Computed values

| compound | symmetry | system | method | remark | result |
|---|---|---|---|---|---|
| Hf2ZnC | - | (10-10) film, about 8 Å thick (on the ordered crystal's own axes), with Sn for the outermost Zn | DFT-PBEsol | - | average nearest-neighbor distance 2.358 Å; vertical height h between the lowest and highest atoms 7.121 Å; nearest-neighbor distance between a substituted site and the rest of the film 2.885 Å |
| Co2NiCu3 | P3m1 | (11-20) surface, 6.2 Å film | DFT-PBEsol | - | average nearest-neighbor distance 2.376 Å; slab thickness between the outermost nuclei 4.921 Å; minimum nearest-neighbour distance 2.263 Å |
| MoV3(010) slab | Cmcm, no. 63 | 12.6 Å thick layer | DFT-r2SCAN | - | average nearest-neighbor distance 2.510 Å; slab thickness between the outermost nuclei 10.57 Å; minimum nearest-neighbour distance 2.461 Å |
| MgO4S(110) slab | I4_1/amd, no. 141 | 4.7 Å thick layer | DFT-HSE06 | - | average nearest-neighbor distance 1.575 Å; slab thickness between the outermost nuclei 4.149 Å; minimum nearest-neighbour distance 1.461 Å |
| AuSbSn2(11-20) slab | R-3m, no. 166 | 8.4 Å thick layer | DFT-r2SCAN | - | average nearest-neighbor distance 2.830 Å; slab thickness between the outermost nuclei 6.788 Å; minimum nearest-neighbour distance 2.786 Å |
| Heusler TiPd2Sn | Fm-3m | (110) surface, 4.5 Å film | DFT-r2SCAN | - | average nearest-neighbor distance 2.593 Å; slab thickness between the outermost nuclei 2.571 Å; minimum nearest-neighbour distance 2.517 Å |
| Mg2Zn3Al2 | - | (010) film, about 10 Å thick (on the ordered crystal's own axes), with Hg for the outermost Mg | DFT-PBEsol | - | average nearest-neighbor distance 2.772 Å; vertical height h between the lowest and highest atoms 8.980 Å; nearest-neighbor distance between a substituted site and the rest of the film 2.794 Å |
| CoRh4(10-11) slab | R-3m, no. 166 | 6.9 Å thick layer | DFT-PBEsol | - | average nearest-neighbor distance 2.520 Å; slab thickness between the outermost nuclei 5.960 Å; minimum nearest-neighbour distance 2.451 Å |
| BaOSZn(11-20) slab | P3m1, no. 156 | 4.0 Å thick layer | DFT-HSE06 | - | average nearest-neighbor distance 2.095 Å; slab thickness between the outermost nuclei 2.093 Å; minimum nearest-neighbour distance 1.851 Å |
| Ba2GeO2Te2 | P21/m | (010) surface, 12.8 Å film | DFT-PBEsol | - | average nearest-neighbor distance 2.233 Å; slab thickness between the outermost nuclei 12.44 Å; minimum nearest-neighbour distance 1.770 Å |
| Al2As2InSb(100) slab | I-4m2, no. 119 | 10.6 Å thick layer | DFT-HSE06 | - | average nearest-neighbor distance 2.527 Å; slab thickness between the outermost nuclei 9.115 Å; minimum nearest-neighbour distance 2.425 Å |
| Ga2In2IrSr(001) slab | Pmma, no. 51 | 14.5 Å thick layer | DFT-r2SCAN | - | average nearest-neighbor distance 2.721 Å; slab thickness between the outermost nuclei 12.80 Å; minimum nearest-neighbour distance 2.380 Å |
| C3Si2W(100) slab | I-4m2, no. 119 | 6.2 Å thick layer | DFT-r2SCAN | - | average nearest-neighbor distance 1.852 Å; slab thickness between the outermost nuclei 5.047 Å; minimum nearest-neighbour distance 1.781 Å |
| CdHgSe3Zn(010) slab | Cm, no. 8 | 10.5 Å thick layer | DFT-HSE06 | - | average nearest-neighbor distance 2.504 Å; slab thickness between the outermost nuclei 8.949 Å; minimum nearest-neighbour distance 2.396 Å |
| MnRuTa2(110) slab | P4/mmm, no. 123 | 8.7 Å thick layer | DFT-PBEsol | - | average nearest-neighbor distance 2.564 Å; slab thickness between the outermost nuclei 6.577 Å; minimum nearest-neighbour distance 2.443 Å |
| RbCrVCl6 | - | (11-20) film, about 9 Å thick, with F for the outermost Cl | DFT-PBEsol | - | average nearest-neighbor distance 2.242 Å; vertical height h between the lowest and highest atoms 8.935 Å; nearest-neighbor distance between a substituted site and the rest of the film 1.825 Å |
| Na5GaGe2 | P21/m | (001) surface, 8.1 Å film | DFT-r2SCAN | - | average nearest-neighbor distance 2.786 Å; slab thickness between the outermost nuclei 7.513 Å; minimum nearest-neighbour distance 2.351 Å |
| Cl2Co2O4Sr3(101) slab | I4/mmm, no. 139 | 3.8 Å thick layer | DFT-r2SCAN | - | average nearest-neighbor distance 2.287 Å; slab thickness between the outermost nuclei 3.945 Å; minimum nearest-neighbour distance 1.902 Å |
| Pb5S6Sn(010) slab | C2/m, no. 12 | 18.7 Å thick layer | DFT-r2SCAN | - | average nearest-neighbor distance 2.822 Å; slab thickness between the outermost nuclei 16.78 Å; minimum nearest-neighbour distance 2.641 Å |
| Al3As2GaP2(11-20) slab | P3m1, no. 156 | 7.9 Å thick layer | DFT-HSE06 | - | average nearest-neighbor distance 2.362 Å; slab thickness between the outermost nuclei 6.484 Å; minimum nearest-neighbour distance 2.296 Å |
| Al2CaTe4 | - | (100) slab, roughly 12 angstroms thick, using the ordered phase's crystallographic axes, outermost tellurium atoms replaced by sulfur | DFT-PBEsol | - | average nearest-neighbor distance 2.585 Å; vertical height h between the lowest and highest atoms 10.29 Å; nearest-neighbor distance between a substituted site and the rest of the film 2.267 Å |
| CuPt-ordered Ga2PAs | R3m | (11-20) surface, 5.9 Å film | DFT-r2SCAN | - | average nearest-neighbor distance 2.364 Å; slab thickness between the outermost nuclei 4.491 Å; minimum nearest-neighbour distance 2.317 Å |
| Cr3Rh4(100) slab | I4/mmm, no. 139 | 5.3 Å thick layer | DFT-r2SCAN | doubtful: the cells may differ in a second way, such as a distortion that only some of them made, so their differences needn't come from the stated change | average nearest-neighbor distance 2.304 Å; slab thickness between the outermost nuclei 5.306 Å; minimum nearest-neighbour distance 2.038 Å |
| Mg5MnPt6(001) slab | Immm, no. 71 | 12.4 Å thick layer | DFT-r2SCAN | - | average nearest-neighbor distance 2.684 Å; slab thickness between the outermost nuclei 10.84 Å; minimum nearest-neighbour distance 2.595 Å |